Calculated properties

formula	symmetry	theory	remark	result	measured
La3Cu3Al	Cmcm	r²SCAN	-	width of the energy range where the principal components of Re ε differ in sign 0.00 eV; avg. Im ε_inter for λ from 800 to 2500 nm 55	-
TlSbP₂Se₆	No. 4	r2SCAN+rVV10	-	electron band mass 1.10 m_0	-
lead sulphide (PbS)	No. 62	r2SCAN+SOC	-	r2SCAN-calculated gap including spin-orbit effects 1.06 eV	PbS (rock salt): band gap = 0.4 eV (end member of PbS-SrS alloy series)
AuTeSe	No. 13	r2SCAN+rVV10	-	worst-axis ρ0λ 95.4 ×10⁻¹⁶ Ω m²	-
Ba₂NiCu₃Si₂	No. 156	r²SCAN	-	lightness (L*) 77; color coordinate a* -2; CIELAB yellow-blue coordinate b* 18; C* (CIELAB color) 18	-
KCoScF₆	No. 149	r2SCAN+U	-	heat of formation -3.36 eV per atom	-
AgRhSnS₄	No. 74	r²SCAN	-	average atomic basin volume of silver from Bader analysis 22.1 Å^3; average atomic basin volume of rhodium from Bader analysis 14.3 Å^3; average atomic basin volume of tin from Bader analysis 15.1 Å^3; average atomic basin volume of sulfur from Bader analysis 22.6 Å^3	-
ZnFe₂F₆	No. 136	r2SCAN+U shifted to the HSE06 gap	-	direct absorption onset at α = 1 μm⁻¹ 5.95 eV; calculated energy difference ΔE (absorption onset minus band gap) 2.71 eV; direct absorption onset at α = 10 μm⁻¹ 6.89 eV; direct-transition absorption coefficient α(589 nm) 0.00 per μm; ideal PCE at 0.5 μm absorber thickness (direct transitions only) 0.0 %	-
AgPd₂AuO₄	No. 10	r²SCAN	-	modulus of elasticity in shear 39.3 GPa; E 108 GPa; Poisson's ratio (μ) 0.38; crystallographic density Dx 9.15 g/cm3; bulk modulus 137 GPa; universal anisotropy 1.7	-
K₂Au	No. 140	r²SCAN	-	ε″ (interband, 3 eV) 3.7; ε″ (interband, 5 eV) 2.2	-
Mg₂In	No. 71	r²SCAN	-	worst-axis ρ0λ 11.9 ×10⁻¹⁶ Ω m²	-
Li₆NBr₃	No. 14	r²SCAN	-	stiffness coefficient c11 52.6 GPa; stiffness coefficient c12 13.5 GPa; stiffness coefficient c13 20.3 GPa; stiffness coefficient c22 47.4 GPa; stiffness coefficient c23 21.0 GPa; stiffness coefficient c33 28.3 GPa	-
MgMn₆Nb₄O₁₈	No. 143	r2SCAN+U shifted to the HSE06 gap	-	real part of the refractive index at 589 nm with the electric field perpendicular to c 2.42; refractive index at 589 nm for light polarized along c 2.20	-
Ca₄Ag₃F₁₂	No. 204	r²SCAN	-	ωp 0.22 eV; rms band velocity at the Fermi level 0.15 ×10⁵ m/s; product of resistivity and mean free path 169 ×10⁻¹⁶ Ω m²; degree of spin polarization of the current -100 %	-
HfPdZn₄	No. 191	r²SCAN	-	σ_abs/V for a small spherical nanoparticle in water at λ = 400–700 nm 18 μm²/μm³; σ_abs/V for a small spherical nanoparticle in water at λ = 700–1350 nm 6.1 μm²/μm³	-
IrCu₆Zn₁₀	No. 162	r²SCAN	-	Ir-5d N(EF) per eV per Ir atom 0.87; Cu-3d N(EF) per eV per Cu atom 0.092; Zn-3d N(EF) per eV per Zn atom 0.008	-
La₃NiPt₂ZnSn₂	No. 38	r²SCAN	-	ε″ (interband, 0.5 eV) 40; ε″ (interband, 0.75 eV) 32; ε″ (interband, 1 eV) 35; ε″ (interband, 1.25 eV) 33; ε″ (interband, 1.5 eV) 30; ε″ (interband, 2 eV) 18	-
Ag₂HgI₃Br	No. 8	r2SCAN+rVV10	-	calculated band gap 1.39 eV	-
La₃MgO	No. 65	r2SCAN+rVV10	metallic, and in good metals electrons carry most of the heat	bulk-to-shear modulus ratio 1.82; longitudinal speed of sound 3.95 km/s; transverse wave speed cT 2.22 km/s; average acoustic velocity 2.47 km/s; Debye temperature 246 K; minimum lattice thermal conductivity κ_min 0.52 W/(m K)	-
C₆H₁₆N₂O₆P₂Pb	No. 15	r2SCAN+rVV10	-	O 2p orbital occupancy per atom 5.0; occupied O 2p band centre relative to the VBM -3.49 eV	-
NaEuPd₂Sn₄	No. 38	r²SCAN	-	average atomic basin volume of sodium from Bader analysis 9.6 Å^3; average atomic basin volume of europium from Bader analysis 20.7 Å^3; average atomic basin volume of palladium from Bader analysis 23.3 Å^3; average atomic basin volume of tin from Bader analysis 27.5 Å^3	-
Ba₂PdGa₅	No. 63	r²SCAN	-	reflection dip wavelength λ_dip 440 nm; R_min at the reflectivity dip 51 %	-
RbGe₃TaO₉	No. 188	r²SCAN	-	electron band mass 0.60 m_0	-
Cs₂SrU₂O₇	No. 139	r2SCAN+U	-	magnetization M 0.00 μB/atom	-
Mn₂AsO₆	No. 150	r2SCAN+U	-	nearest-neighbour As–O distance 1.81 Å; nearest-neighbour Mn–O distance 1.87 Å	-
Ca₂Ag₃Sn₄	No. 69	r²SCAN	-	reflectivity at 450 nm 64 %; reflectivity at 550 nm 71 %; reflectivity at 633 nm 73 %; reflectivity at 650 nm 73 %	-
RuOF₂	No. 71	r2SCAN+rVV10 shifted to the HSE06 gap	-	electronic dielectric constant 12.6; direct absorption onset at α = 1 μm⁻¹ 2.32 eV; calculated energy difference ΔE (absorption onset minus band gap) 0.10 eV; direct absorption onset at α = 10 μm⁻¹ 2.37 eV; direct-transition absorption coefficient α(589 nm) 0.00 per μm; ideal PCE at 0.5 μm absorber thickness (direct transitions only) 15.7 %	-
Ba5Ga4Se10	Fmm2	r2SCAN+rVV10	-	modulus of elasticity in shear 23.1 GPa; E 57.6 GPa; Poisson's ratio (μ) 0.25; crystallographic density Dx 5.42 g/cm3; bulk modulus 37.0 GPa; universal anisotropy 0.29	-
Tl₃CuZn₂F₉	No. 12	r²SCAN	-	electron band mass 3.30 m_0	-
TaO(AsO₄)	No. 85	r²SCAN	-	tantalum electric field gradient (Vzz) -17.0 ×10²¹ V/m²; asymmetry parameter of the electric field gradient at Ta 0.00; Ta quadrupolar coupling magnitude 1304 MHz; Ta NQR frequency ν_NQR (highest line) 279 MHz; arsenic electric field gradient (Vzz) 4.48 ×10²¹ V/m²; asymmetry parameter of the electric field gradient at As 0.00	-
6H-CaAlSi	-	r²SCAN	-	bulk elastic modulus 60 GPa	-
Ba₂AuIn₂	No. 38	r²SCAN	-	lightness (L*) 74; color coordinate a* 1; CIELAB yellow-blue coordinate b* 4; C* (CIELAB color) 4	-